DFT results

Compound	Symmetry	Theory	B0 [GPa]
Sc3Ga	P63/mmc	GGA-PBEsol	64
Cs3Y3HgCd2Se9	Cmcm	r²SCAN+rVV10	28
InSbSe	Pbam	r²SCAN	16
Ta2WRu	Fm-3m	r²SCAN	268
Co4Ni	I4/m	r²SCAN	215
K2FeF5	Pnma	r²SCAN+U	39
Ti3MoIr	Cmcm	r²SCAN	179
Li5Hg6Ga	Cmmm	r²SCAN	39
ScAsTe	P4/nmm	r²SCAN	67
CaMgPt2P2	P-3m1	r²SCAN	105
vanadium antimonate	I41md	r²SCAN	218
indium(III) fluoride	Cmcm	r²SCAN	22
Sr3Lu4O9	R32	r²SCAN	126
Ag2PbTeS2	Imm2	r²SCAN+rVV10	47
FeAl15Ge16O48	P312	r²SCAN	145
SrB2S4	P21/c	r²SCAN	51
cubic antiperovskite Ca3PbO	-	r²SCAN+rVV10	60
platinum digermanide	Pnnm	r²SCAN	126
lithium lead triiodide	P21/m	r²SCAN+rVV10	14
Cs4Mn3Cl10	I4/mmm	r²SCAN+U+rVV10	30
RhGe63	P-43m	r²SCAN	71
La3Ni6Zn5	Immm	r²SCAN	92
Cu2Te2Se	P-1	r²SCAN	37
Ag5Cd8	I-43m	r²SCAN+rVV10	88